Compound & Space group & System & Functional & Remark & Work function φ [eV] \\
\hline
In3NSb2 & I-4m2 & (1 0 0)-oriented surface, film 4.2 angstroms in thickness & PBEsol & doubtful & 4.44 \\
Sc3BC3 & P4/mmm & (110) surface, 11.7 Å film & vdW-DF2 & - & 4.10 \\
RhCu5 & Cmmm & (1 0 0)-oriented surface, film 7.3 angstroms in thickness & r2SCAN & - & 4.75 \\
LaSc2NO2 & P-3m1 & (11-20)-oriented surface, film 8.0 angstroms in thickness & HSE06 & - & 2.52 \\
YGaGe & P3m1 & (11-20)-oriented surface, film 8.2 angstroms in thickness & HSE06 & - & 4.16 \\
Zr8N3O2 & C2/m & (1 1 0)-oriented surface, film 5.5 angstroms in thickness & PBEsol & - & 3.25 \\
MnCuGa & P63/mmc & (11-20)-oriented surface, film 8.2 angstroms in thickness & LDA & - & 4.93 \\
W3MoC4 & - & (100) film, about 7 Å thick ({11-20} on the underlying hexagonal axes), with Nb for the outermost Mo & mBEEF & - & 4.36 \\
TaNbAgS4 & - & neutral niobium vacancy defect (v_Nb) in a sheet, 28-atom supercell & HSE06 & doubtful & 6.47 \\
Mg2Rh3In & Cmmm & (1 0 0)-oriented surface, film 11.0 angstroms in thickness & PBEsol & - & 4.44 \\
Ti3VFe4 & P4/mmm & (1 1 0)-oriented surface, film 6.1 angstroms in thickness & PBEsol & - & 4.60 \\
Ca4Ir & I41/amd & (0 0 1)-oriented surface, film 4.0 angstroms in thickness & r2SCAN+SOC & - & 2.61 \\
Sr2AuAl & R3m & (11-20)-oriented surface, film 6.7 angstroms in thickness & PBEsol & - & 3.08 \\
PtV2S6 & C2/m & nanosheet, 2-layer stack & LDA & - & 5.73 \\
WRhPt & I4mm & (1 1 0)-oriented surface, film 3.9 angstroms in thickness & vdW-DF2 & - & 5.28 \\
LaZrPd2Sb2 & - & slab cut parallel to the (11-20) plane, film thickness ~9 Å, plane indexed on the ordered lattice, Gd replacing the outermost La atoms & PBEsol & - & 3.95 \\
PdNb2S4Se2 & C2/m & nanosheet, 2-layer stack & vdW-DF3-opt2 & - & 5.57 \\
MgScCu2 & - & slab cut parallel to the (10-10) plane, thickness: approx. 11 Å, indexing: ordered cell & PBEsol & - & 3.76 \\
SrScSn & - & slab cut parallel to the (100) plane, film thickness ~7 Å, plane indexed on the ordered lattice, Mn replacing the outermost Sc atoms & PBEsol & - & 3.15 \\
Y2Pd6B & R-3m & (10-11)-oriented surface, film 9.7 angstroms in thickness & r2SCAN & - & 4.43 \\
Y3Zn2Al3 & Cmcm & (1 1 0)-oriented surface, film 8.1 angstroms in thickness & vdW-DF-cx & - & 2.68 \\
MgYNiCu & F-43m & (1 1 0)-oriented surface, film 9.2 angstroms in thickness & HSE06 & - & 2.95 \\
TiBi2 & I4/mcm & (1 0 1)-oriented surface, film 6.7 angstroms in thickness & MVS & - & 4.17 \\
Ti6In2N & P-3m1 & (10-10) surface, 15.3 Å film & PBEsol & - & 4.21 \\
Ti5PtZn2 & I4/mmm & (1 0 0)-oriented surface, film 5.7 angstroms in thickness & HSE06 & - & 4.08 \\
NpRh2Ge2 & I4/mmm & (100) surface, 6.1 Å film & r2SCAN & doubtful: the cell isn't fully relaxed & 4.01 \\
PtCu3 & P63/mmc & (0001) surface, 8.4 Å film & LDA & - & 5.40 \\
Nb2Co2GaSb & I-42d & (1 1 0)-oriented surface, film 4.1 angstroms in thickness & LDA & - & 4.20 \\
Ga4BP4Sb & R3m & (11-20) surface, 5.7 Å film & LDA & - & 4.85 \\
BaMg2Ge2 & - & slab cut parallel to the (100) plane, ≈9-Å-thick layer & PBEsol & - & 3.20 \\
PtNi3 & I4/mmm & (1 0 0)-oriented surface, film 9.0 angstroms in thickness & HSEsol & doubtful: the cells may be in different spin or electronic states, so their differences needn't come from the stated change & 4.57 \\
BaPtBi3 & Pmn21 & (0 1 0)-oriented surface, film 6.5 angstroms in thickness & PBEsol & - & 3.33 \\